First-principles data

PdPt5Ag2 in Immm, no. 71, -0.8% uniaxial strain parallel to [001] by PET-OMat-S (machine-learned potential) (remark: without LO-TO splitting) => top optical phonon 209 cm⁻¹
hexagonal HgO, +2.4% uniaxial strain parallel to [0001] by HSE06+D3 (remark: doubtful: two programs disagree under rVV10) => mean distance to the nearest neighbour 2.029 Å, shortest distance from O to its first shell of neighbours 2.029 Å, longest distance from O to its first shell of neighbours 2.029 Å
AgAs in P-3m1, no. 164 by r2SCAN meta-GGA => energy of formation 0.17 eV per atom
ScSiSe3 in R-3 by rVV10 => elastic constant C44 9.10 GPa, Poisson's ratio (Hill average) 0.259
NbIrPb in F-43m, no. 216 by GGA-PBEsol => energy of formation -0.14 eV per atom
Rh2CuSi in Fm-3m, no. 225 by GGA-PBEsol => electron-phonon coupling constant λ 0.144, electrons' mean free path at 300 K 22.64 nm
reidite (ZrSiO4) by GGA-PBEsol => elastic constant C44 94.68 GPa, highest zone-centre vibration of the computed cell 875.0 cm⁻¹, Poisson's ratio (Hill average) 0.304, longitudinal speed of sound in a polycrystal 8.678 km/s, transverse speed of sound in a polycrystal 4.608 km/s, elastic Debye temperature 716.6 K [observed: ZrSiO4 (phase not stated): Poisson's ratio = 0.25 (298 K); ZrSiO4 (zircon, I41/amd): transverse speed of sound = 4.828 km/s (single crystal, 298 K, Hill average from single-crystal elastic constants, ultrasonic pulse), Debye temperature = 725 K (from elastic constants); ZrSiO4 (zircon, metamict): longitudinal speed of sound = 8.308 km/s (single crystal, 298 K, metamict (radiation-damaged), Hill average from single-crystal elastic constants, ultrasonic pulse)]
Pb3P4 in P-43m, no. 215 by DFT-LDA => bulk modulus 37 GPa
ordered Si0.625Ge0.375 in P1, no. 1 by MS-PBEl => density of states within about 0.2 eV of the Fermi level 0.075 states/eV per atom
Rb2NaTcO4 in I-4, no. 82 by MACE-MPA-0 (machine-learned potential) => volume 19.5 Å³ per atom
BaCu in Cmcm by GGA-PBEsol => volume 31.2 Å³ per atom
Zr2SnN in R3m, no. 160 by r2SCAN meta-GGA => energy of formation -1.22 eV per atom
BaIrSiO6 in P312, no. 149, +2% strain along the [11-20] axis, no transverse cell relaxation by GGA-PBEsol => net moment 0.14 μB per atom
L12 LaPb3 in Pm-3m by HSE06 hybrid DFT => density of states within about 0.4 eV of the Fermi level 0.555 states/eV per atom
CsAgI2 in P4/nmm, no. 129 by PET-MAD-S 1.6 (machine-learned potential) => shear modulus (Hill average) 4.47 GPa, Young's modulus (Hill average) 11.99 GPa, elastic constant C11 19.40 GPa, elastic constant C12 15.96 GPa, elastic constant C13 4.55 GPa, elastic constant C33 23.97 GPa
LiScIrP in F-43m, no. 216 by GGA-PBEsol => bulk modulus 146 GPa